First-principles data

Task: estimate the PET-OMat-S (machine-learned potential) result for BaFe₂S₃ [#63].
Answer: E_f -1.0 eV atom⁻¹

Q: What does GGA-PBEsol give for TaNb₂V₂N₅ [#160] (remark: doubtful: it includes the strain energy of another functional's geometry)?
A: The E_f is -1.1 eV atom⁻¹.

Task: estimate the rev-vdW-DF2 result for boron antimonide [#194].
Answer: E_f 0.9 eV atom⁻¹

Task: estimate the PBE+D3(BJ) result for AgYF₂I₂ [#160].
Answer: E_f -2.1 eV atom⁻¹

Task: estimate the PET-OMat-S+D3(BJ) (machine-learned potential) result for Y3Sc2InN6 [P3m1].
Answer: E_f -1.6 eV atom⁻¹

Q: What does SevenNet-l3i5 (machine-learned potential) give for ScYTa₂O₈ [#5]?
A: The E_f is -3.2 eV atom⁻¹.

Task: estimate the WC result for TaNb₃Sb₄ [#25].
Answer: E_f -0.1 eV atom⁻¹

Task: estimate the r²SCAN result for Ga₂AlPAs₂ [#6].
Answer: E_f -0.5 eV atom⁻¹

Task: estimate the r²SCAN result for BaSrZr2O6 [Pmm2] (remark: doubtful: it includes the strain energy of another functional's geometry).
Answer: E_f -3.6 eV atom⁻¹

Q: What does GGA-PBE give for B20 iron monosilicide?
A: The E_f is -0.5 eV atom⁻¹.
In experiments on it, the formation enthalpy is -80.3 kJ/mol (298 K).

Q: What does GGA-PBE give for TiGeSi₄N₈ [#6] (remark: doubtful: it includes the strain energy of another functional's geometry)?
A: The E_f is -0.9 eV atom⁻¹.

Q: What does r²SCAN give for Ge7Sn [Pmn21]?
A: The E_f is 0.1 eV atom⁻¹.

Task: estimate the GGA-PBE result for Co₂Al₁₃Ge [#38].
Answer: E_f 0.0 eV atom⁻¹

Q: What does optB88-vdW give for SnGeSi2O8 [Cmmm] (remark: doubtful: it includes the strain energy of another functional's geometry)?
A: The E_f is -2.2 eV atom⁻¹.

Task: estimate the GGA-PBEsol result for TiZrGe [#63].
Answer: E_f -0.7 eV atom⁻¹

Q: What does PBE+D3(BJ) give for LiCH₃S₃ [#33]?
A: The E_f is -0.3 eV atom⁻¹.